{"compound": "PbAgCl3", "space_group": "#6", "method": "DFT (PBEsol)", "volume [Å³ per atom]": 31}